Computed values

MoO2F2(ads) → MoOF2(ads) + O(ads) on Mo(110) at an O precoverage of 10.7 nm⁻², periodic surface cell of 1.12 square nanometres
functional: harmonic transition-state theory on optB88-vdW//rev-vdW-DF2
remark: the same calculation in rev-vdW-DF2 missed its lab check on clean surfaces' barriers; the layer has a lower arrangement that the search missed; the barrier may be far too high, as the path may not begin at the reactant's lowest pose; the layer rearranges into a higher form than its reference, and a lower one may exist
log₁₀ of the reaction probability per gas-surface collision at 300 °C, without blocking by the layer: 0.0